DFT results

Calculations on TiCu3 (space group Pmmn) (-1% uniaxial strain along [100]) with r2SCAN yield a density of states within about 0.2 eV of the Fermi level of 0.613 states/eV per atom, an energy relative to the unstrained cell of 0.955 meV/atom and a uniaxial stress, positive in tension of -2.507 GPa. Calculations on TiPt2Al (space group Fm-3m) with mBEEF yield a volume of 14.8 Å³/atom. Calculations on PtAu3 (space group C2/m) (biaxially strained by +2.4% in the (001) plane) with r2SCAN yield a mean Fermi velocity of 8.592 10⁵ m/s, an energy relative to the unstrained cell of 5.525 meV/atom and a mean in-plane stress, positive in tension of 2.196 GPa. Calculations on chalcopyrite zinc tin nitride (pressurized to 5 GPa) with HSE06 (remark: without LO-TO splitting) yield a highest zone-center phonon of 709 cm-1. Calculations on BaAuGe2 (space group R-3m) with WC yield a calculated band gap of 0.00 eV. Calculations on In2GaAsSb2 (space group P-4m2) (pressurized to 8 GPa) with PBEsol (remark: without LO-TO splitting) yield a highest zone-center phonon of 248 cm-1. With r2SCAN, we obtain for La5ScIn2N2 (space group I4/mmm) (remark: without LO-TO splitting) a highest zone-center phonon of 400 cm-1. With PBEsol, we obtain for Rh2ZnIn (space group P4/mmm) (-2% biaxial strain in the (110) plane) (remark: without LO-TO splitting) a highest zone-center phonon of 240 cm-1. With vdW-DF-cx, we obtain for IrAl3 (space group P-3m1) (remark: doubtful) a mean Fermi velocity of 5.662 10⁵ m/s. With SevenNet-0 (machine-learned potential), we obtain for LaAuAl (space group P-62m) a bulk modulus of 74 GPa. Calculations on Ba2Sb2S5 (space group P21/c) with HSE06 yield a calculated band gap of 2.07 eV. Calculations on HfZr2VN4 (space group Pmmm) with r2SCAN yield a density of states within about 0.2 eV of the Fermi level of 0.227 states/eV per atom, a spin polarisation near the Fermi level of -16.96 % and a largest spin moment on one atom of 2.104 μB. Calculations on MgZnPb2As4 (space group I-4) (uniaxially strained by +2.4% along [100]) with r2SCAN+rVV10 yield an energy relative to the unstrained cell of 1.942 meV/atom and a uniaxial stress, positive in tension of 0.981 GPa. With rVV10, we obtain for Sn2Ge3S2Te3 (space group Cm) (remark: doubtful: it includes the strain energy of another functional's geometry) a formation energy of -0.24 eV/atom. Calculations on In6GaP3As4 (space group R3m) with SCAN+rVV10 yield a volume of 26.1 Å³/atom. Calculations on Ti2MoPd (space group P4/mmm) with rev-vdW-DF2 yield a formation energy of -0.43 eV/atom. With AM05, we obtain for Ti3Cu (space group Pm-3n) a density of states within about 0.2 eV of the Fermi level of 1.279 states/eV per atom. Calculations on La2Y3Ta2O12 (space group C2/m) with r2SCAN (remark: doubtful: a missing or small moment may come from starting with too little spin, or none) yield a density of states within about 0.4 eV of the Fermi level of 0.097 states/eV per atom. Calculations on Ni2InAuSn2 (space group P-4m2) with PBEsol yield a formation energy of -0.17 eV/atom. Calculations on Hg2SnPbP4 (space group I-4) with PET-OMat-S (machine-learned potential) yield a volume of 27.2 Å³/atom. Calculations on CdBeZn2S4 (space group P3m1) with r2SCAN (remark: without LO-TO splitting) yield a highest zone-center phonon of 590 cm-1. Calculations on NaMgSb (space group F-43m) with r2SCAN (remark: doubtful) yield an electron effective mass of 0.12 m_e. With HSE06, we obtain for Ga3AlPAs3 (space group P3m1) a calculated band gap of 1.63 eV. With HSE06, we obtain for Ca2NiPd (space group Fm-3m) a bulk modulus of 52 GPa.